Simulation summary

* La2InSn3Al4 (Amm2): DFT-r2SCAN (remark: doubtful: it relaxed to a cell whose proportions differ from the given one's by over 8%) lowest zone-centre optic mode frequency (negative when imaginary) -53.83 cm⁻¹
* orthorhombic intermetallic LaMg (#63): DFT-r2SCAN lowest zone-centre optic mode frequency (negative when imaginary) -35.85 cm⁻¹
* cubic silver chromium nickel selenide AgCr₄NiSe₈ (#216): DFT-r2SCAN (remark: doubtful: the run may have ended in a false, metastable or unconverged electronic or spin state) lowest zone-centre optic mode frequency (negative when imaginary) -410.0 cm⁻¹
* tetragonal Cd₄SSeTe₂ (#111), under +4.5% shear between [001] and [100]: PET-OMAD-S+D3(BJ) (machine-learned potential) lowest zone-centre optic mode frequency (negative when imaginary) 29.45 cm⁻¹
* CrB-type scandium monosilicide (#63), pressurized to 7.5 GPa: DFT-r2SCAN lowest zone-centre optic mode frequency (negative when imaginary) 205.8 cm⁻¹
* carbon tetrafluoride phase II, pressurized to 4 GPa: BEEF-vdW lowest zone-centre optic mode frequency (negative when imaginary) 71.46 cm⁻¹
* tetragonal AuIn₅S₄Se₄ (#111): DFT-PBEsol lowest zone-centre optic mode frequency (negative when imaginary) 19.73 cm⁻¹
* D019 Fe₃Ga (#194): PET-OMat-S (machine-learned potential) lowest zone-centre optic mode frequency (negative when imaginary) 129.4 cm⁻¹